gas-phase reaction TaCl5 + SiH4 → TaHCl4 + SiH3Cl | transition-state theory on CCSD(T)//PBE0-D3(BJ) (remark: not checked against measurements) | log10 of the pseudo-first-order rate coefficient (s⁻¹) at 200 °C under 100 Pa of the co-reactant -5.6 | log10 of the pseudo-first-order rate coefficient (s⁻¹) at 300 °C under 100 Pa of the co-reactant -4.1 | log10 of the pseudo-first-order rate coefficient (s⁻¹) at 400 °C under 100 Pa of the co-reactant -3.0